Computed values

Within LDA, V_Nb[0] in a sheet of NbSe₂ (niobium diselenide) (36-site supercell) is found to have a work function of 5.71 eV. Within PBEsol, a (001) slab of rock-salt niobium monocarbide (Fm3̄m, #225) (d_slab = 11.1 Å) is found to have a work function of 3.79 eV. As measured, NbC (Fm-3m) has a work function of 4.02 eV (298 K). A (100) slab of Cu₂CaSi₂ (I4/mmm, #139) (d_slab = 6.1 Å) was studied in PBE, where its work function equals 4.09 eV. A (010) slab of TiZrN₂ (Pmmn, #59) (d_slab = 6.6 Å) was studied in r²SCAN, where its work function equals 2.36 eV. Within r²SCAN, the (010) surface of Ta2WMo (Immm) (9.2 Å film) is found to have a work function of 4.81 eV. A (010) slab of NbTaAsP (Imm2, #44) (d_slab = 5.1 Å) was studied in r²SCAN, where its work function equals 4.56 eV. A (100) slab of NiVHfSi₂ (I4̄m2, #119) (d_slab = 3.7 Å) was studied in PBE, where its work function equals 3.98 eV. A (001) slab of Al (aluminum) (d_slab = 16.1 Å) was studied in LDA, where its work function equals 4.32 eV. As measured, it has a work function of 4.41 eV (fcc, (001) face). Within LDA, a (101̄0)-oriented film of Ru (ruthenium metal) (~9 Å thick, outermost Ru replaced by Mo) is found to have a work function of 4.52 eV. The (10-10) surface of TaMo3N4 (P-3m1) (12.3 Å film) was studied in PBEsol, where its work function equals 4.72 eV. Within LDA, an atomically thin sheet of InBiMnTe₄ (R3m, #160) (2-layer stack) (remark: doubtful) is found to have a work function of 5.15 eV. A (110)-oriented film of GaCo (~12 Å thick, outermost Ga replaced by Ti) was studied in r²SCAN, where its work function equals 4.78 eV. Within PBE, a (010) slab of PdPtSi₂ (Pmc2₁, #26) (d_slab = 6.1 Å) is found to have a work function of 4.92 eV. A (010) slab of Al₈YK (C2/m, #12) (d_slab = 8.6 Å) was studied in LDA, where its work function equals 4.00 eV. A (001) slab of rock-salt hafnium mononitride (Fm3̄m, #225) (d_slab = 6.7 Å) was studied in PBE, where its work function equals 2.13 eV. In experiments on HfN (Fm-3m), the work function is 3.7 eV. Within PBEsol, the (110) surface of HfTiSi4 (F222) (4.3 Å film) (remark: doubtful) is found to have a work function of 3.52 eV.